crystal & case & functional & remark & reactive adsorption energy from the gas (negative if exothermic) [eV] \\
\hline
Sn(NMe2)4 adsorbed on α-cristobalite SiO2(101) with 2.4 OSiMe3 and 2.4 OH per nm² & coverage 0.61 per nm², reacted: split into SnC4H12N2 (unbound), C2H6N (on Si) and C3H9N (with CH3 from the surface, unbound), 2 Sn-N bonds opened & HSE06-D3//r2SCAN+rVV10 & not checked against measurements; one of several forms of this termination; other products may be lower & -1.47 \\
NF$_{3}$(ads) on bare monoclinic-phase HfO$_{2}$($\bar{1}$11) & coverage 0.76 per nm², reacted: split into NO (with O from the surface, unbound) and 3 × F (on Hf), 3 F-N bonds opened & RPBE-D3//r2SCAN+rVV10 & not checked against measurements; other products may be lower & -5.64 \\
hexafluorobutadiene adsorbed on Si(100)-(2×1), with one H on each dimer atom & coverage 0.85 per nm², reacted: split into C4F5 (on Si) and F (on Si), 1 C-F bond opened & r2SCAN+rVV10 & not checked against measurements; other products may be lower & -2.51 \\
HCOOH adsorbate on non-crystalline Al$_{2}$O$_{3}$ with an areal density of 7.2 OH groups per nm² & coverage 0.90 per nm², reacted: split into CHO2 (on Al) and H (on O), 1 O-H bond opened & ωB97M-V//r2SCAN+rVV10 & not checked against measurements; one small patch, and a learned potential made the glass; the surface is metastable, as it has a lower form; other products may be lower & -1.35 \\
SiI$_{4}$ on H-precovered Ru(0001) at one monolayer, H in fcc hollows & coverage 0.99 per nm², reacted: split into SiI3 (on Ru) and I (on Ru), 1 I-Si bond opened & vdW-DF2 & not checked against measurements; other products may be lower & -0.21 \\
H$_{2}$S on wurtzite-type ZnO(10$\bar{1}$0) bearing 3.0 singly coordinated OH, 3.0 bridging OH and 3.0 molecular H$_{2}$O per nm² & coverage 0.75 per nm², reacted: split into SH (on Zn) and H (on O), 1 S-H bond opened & ωB97M-V//r2SCAN+rVV10 & not checked against measurements; other products may be lower & -0.61 \\
H$_{2}$O on clean tetragonal SrTiO$_{3}$(001) with an outermost SrO layer & coverage 0.83 per nm², reacted: split into OH (on Sr) and H (on O), 1 O-H bond opened & RPBE-D3//r2SCAN+rVV10 & the real surface's reconstruction is left out; other products may be lower & -1.42 \\
SiMe3(OEt) adsorbed on Mo(110), with half a layer of O in threefold hollows (2×1) & coverage 0.89 per nm², reacted: split into SiC3H9 (on O) and C2H5O (on Mo), 1 Si-O bond opened & rev-vdW-DF2 & not checked against measurements; other products may be lower & -1.80 \\